amorphous SiO2 with 4.1 OH per nm², reaction O-H* + Si(nPr)Cl3 → O-SiCl3* + C3H8 (first ligand exchange), 1.45 nm² cell; transition-state theory on HSE06-D3(BJ)//r²SCAN+rVV10 (remark: r2SCAN+rVV10 missed its lab check on barriers; one patch of a glass that a learned potential made); lg(r/s⁻¹) per free surface site, gas → TS, 1 Torr, 100 °C -16.8; lg(r/s⁻¹) per free surface site, gas → TS, 1 Torr, 200 °C -13.5; lg(r/s⁻¹) per free surface site, gas → TS, 1 Torr, 300 °C -11.3; lg(r/s⁻¹) per free surface site, gas → TS, 1 Torr, 400 °C -9.7; log10(k/s⁻¹) from the adsorbed state at 100 °C -15.5; log10(k/s⁻¹) from the adsorbed state at 200 °C -9.7
InGaZnO4 (P2/m), Al on Zn's site next to interstitial F, with its cations ordered, in its lowest form at each charge; DD-r²SCAN (remark: not checked against measurements); relaxation volume ΔV_rel of the 0 charge state 4.5 Å³; formation energy sensitivity to equibiaxial tensile strain in the (001) plane for the defect with charge 0, ∂E_form/∂ε -226 meV/%; strain derivative of the defect formation energy under uniaxial tension along [100], charge state 0 -64 meV/%